DFT results

Task: estimate the HSE result for FeLi₂O₁₂P₄ (No. 5).
Answer: largest atom-resolved magnetic moment 3.44 μ_B, magnetization 0.00 T and energetic preference for ferromagnetism over the lowest-lying alternative ordering -2 meV per magnetic atom

Q: What does r²SCAN give for Sc₄Si (No. 2) (remark: the magnetic order is undecided)?
A: The largest atom-resolved magnetic moment is 0.40 μ_B, the magnetization is 0.00 T, the absolute spin polarisation at the Fermi level is 0.00 % and the energetic preference for ferromagnetism over the lowest-lying alternative ordering is -3 meV per magnetic atom.

Task: estimate the r²SCAN result for AgAlV₂ (No. 51).
Answer: largest atom-resolved magnetic moment 1.90 μ_B, magnetization 0.00 T and absolute spin polarisation at the Fermi level 0.00 %

Task: estimate the r²SCAN result for Fe₂LiN₆YZr₂ (No. 8).
Answer: largest atom-resolved magnetic moment 3.30 μ_B, magnetization 0.00 T and energetic preference for ferromagnetism over the lowest-lying alternative ordering -414 meV per magnetic atom

Task: estimate the r²SCAN+U result for O₅V₂Zr (No. 9) (remark: the magnetic order is undecided).
Answer: largest atom-resolved magnetic moment 1.55 μ_B, magnetization 0.21 T and energetic preference for ferromagnetism over the lowest-lying alternative ordering -6 meV per magnetic atom

Task: estimate the r²SCAN result for CoRu (Pmma).
Answer: largest atom-resolved magnetic moment 1.68 μ_B, magnetization 0.00 T, absolute spin polarisation at the Fermi level 0.00 % and energetic preference for ferromagnetism over the lowest-lying alternative ordering -28 meV per magnetic atom

Task: estimate the r²SCAN+U result for La₂O₅V (No. 14).
Answer: largest atom-resolved magnetic moment 0.74 μ_B, magnetization 0.00 T and energetic preference for ferromagnetism over the lowest-lying alternative ordering -8 meV per magnetic atom

Task: estimate the r²SCAN result for CrN₂Sr (No. 122).
Answer: largest atom-resolved magnetic moment 1.66 μ_B, magnetization 0.41 T and energetic preference for ferromagnetism over the lowest-lying alternative ordering 51 meV per magnetic atom

Q: What does r²SCAN give for Cu3RuO5 (P-1) (remark: the magnetic order is undecided)?
A: The largest atom-resolved magnetic moment is 1.15 μ_B, the magnetization is 0.00 T, the absolute spin polarisation at the Fermi level is 0.00 % and the energetic preference for ferromagnetism over the lowest-lying alternative ordering is -37 meV per magnetic atom.

Q: What does r²SCAN give for KLaSi (No. 59)?
A: The largest atom-resolved magnetic moment is 0.16 μ_B, the magnetization is 0.00 T, the absolute spin polarisation at the Fermi level is 2 % and the energetic preference for ferromagnetism over the lowest-lying alternative ordering is -8 meV per magnetic atom.

Task: estimate the GGA-PBEsol result for Co₈Ge (No. 139).
Answer: largest atom-resolved magnetic moment 1.46 μ_B, magnetization 1.36 T, absolute spin polarisation at the Fermi level 57 % and energetic preference for ferromagnetism over the lowest-lying alternative ordering 87 meV per magnetic atom

Q: What does r²SCAN give for AgAuO₂Pt (No. 10) (remark: the magnetic order is undecided)?
A: The largest atom-resolved magnetic moment is 0.23 μ_B, the magnetization is 0.02 T, the absolute spin polarisation at the Fermi level is 16 % and the energetic preference for ferromagnetism over the lowest-lying alternative ordering is 0.0 meV per magnetic atom.